a-(SnO2)0.795(Ga2O3)0.205 by r²SCAN+rVV10 (remark: a learned potential made the glass) => harmonic vibrational heat capacity per unit mass at 500 K 0.477 J g⁻¹ K⁻¹, harmonic vibrational heat capacity per unit mass at 600 K 0.494 J g⁻¹ K⁻¹